At the r²SCAN level, Ni2RhCu5 (space group Pbam, No. 55) shows a ΔEf of 0.05 eV atom⁻¹.

At the r²SCAN + SOC level, CsBiUO6 (space group Imma, No. 74) shows a spin-orbit-induced spin splitting in the valence band of 0.00 meV, a valence-band spin-splitting coefficient α of 0.00 eV Å, a conduction-band spin splitting Δc of 0.00 meV and a CB spin-splitting coefficient α of 0.00 eV Å.